At the DFT (r2SCAN) level, CrB-type NbB (Cmcm) shows a calculated density of 7.54 g/cm^3, a formation energy with respect to competing phases of -49 meV atom⁻¹, a cohesive energy E<sub>c</sub> of 7.16 eV atom⁻¹ and a DOS at E<sub>F</sub> of 0.23 per eV per atom. In the lab, it shows a density of 7.6 g/cm³ (Bf, orthorhombic).